First-principles data

Formula; Space group; Case; Theory; Remark; Result; experimental value
Mg₆Tl₂N; Fm-3m, no. 225; -; r2SCAN+SOC; -; electronic DOS in a window of about ±0.2 eV centered on the Fermi energy 0.405 states/eV per atom; -
2H-silver aluminate; -; [0001] axis strained uniaxially by +3%; PBEsol; -; ε(0) 11; -
Be₃Hg₂ZnS₆; P3m1, no. 156; (0001) biaxial strain, ε = -1.2%; HSE06; -; calculated band gap 1.0 eV; -
CGe₇; Pmm2, no. 25; -; PET-OMat-S (machine-learned potential); -; lowest ω_opt(Γ) (< 0 if imaginary) 62.88 cm-1; -
MgZnGeO₄; Cmc2₁, no. 36; -; LDA; doubtful: it includes the strain energy of another functional's geometry; enthalpy of mixing ΔH_mix from the Cmc21 end members Mg₂GeO₄ and Zn₂GeO₄ 3.100 meV atom⁻¹; -
MgZrNi₂; Amm2, no. 38; -; SevenNet-l3i5 (machine-learned potential); -; "arithmetic mean of the Voigt and Reuss shear moduli 29.88 GPa; Hill Young's modulus EH 81.83 GPa; polycrystalline Poisson's ratio ν (Hill average) 0.369; longitudinal sound speed in the polycrystalline material 4.897 km/s; shear sound speed (polycrystalline) 2.228 km/s; Debye temperature from elastic constants 296.3 K"; -
monoclinic ZrO2; P21/c; -2.4% uniaxial strain along [010]; HSE06; -; calculated band gap 5.4 eV; unstrained ZrO2 (monoclinic, P21/c): band gap = 5.83 eV (direct)
scandium tantalate; I-4m2, no. 119; [001] axis strained uniaxially by -0.75%; OFR2; -; atomic volume 13 Å^3/atom; -
HfTiNbN₃; I4mm, no. 107; -; PBEsol; -; "elastic tensor component C33 509.7 GPa; elastic tensor component C44 115.2 GPa; ħω_p (directional average) 7.400 eV; ωp (basal plane) 8.806 eV; Drude plasma energy ħω_p along the c axis 3.032 eV; ρ0λ averaged over transport directions 7.208 10⁻¹⁶ Ω m²"; -
In₃GaP₂Sb₂; C2/m, no. 12; -; PBEsol; -; Debye temperature from elastic constants 227.9 K; -
Mg₆RuIn₂; P-62m, no. 189; -; MS1; -; electronic DOS in a window of about ±0.2 eV centered on the Fermi energy 0.479 states/eV per atom; -
HfPt₂S₄Se₂; P-3m1, no. 164; using the HfSn₂S₄Se₂ cell parameters; HSE12s; -; calculated band gap 1.6 eV; -